Simulation summary

HSE run on orthorhombic In8SeSTe6 (Cmm2, No. 35), +3% strain along [010], no Poisson relaxation finished: theoretical smallest valence-to-conduction band gap at the same k-point = 0.494 eV
SevenNet-l3i5 (machine-learned potential) run on monoclinic Pd2Ni2GeSi3 (Pm, No. 6), biaxially strained by -1% in the (001) plane finished: volume per atom = 14.0 A^3/atom
GGA-PBEsol run on L12 LuAl3 (Pm-3m, No. 221), biaxially strained by +2% in the (001) plane finished: density of states within about 0.2 eV of the Fermi energy = 0.359 states/eV per atom, E(ε) − E(0) = 7.567 meV/atom, direction-averaged in-plane stress σip (positive for tension) = 3.428 GPa
GGA-PBE run on orthorhombic BiSeCl (bismuth selenochloride) (Pnma, No. 62), under 3 GPa pressure (remark: doubtful: the cell's symmetry or starting geometry may have kept it from a lower structure) finished: volume per atom = 29.1 A^3/atom